Calculated properties

r²SCAN+U predicts that tetragonal ZnNiGeO4 in P4122, #91 (temperature: 600 K) has a median MFP of heat-carrying phonons of 70 nm, a median phonon group velocity (heat-carrying modes) of 3.7 km s⁻¹ and a median lifetime of heat-carrying phonons of 15 ps. r²SCAN gives monoclinic Ba5Nb2O9(O2) in C2/c, #15 (remark: has imaginary modes) a largest imaginary phonon frequency of -17 cm⁻¹ and an ω_max of 856 cm⁻¹.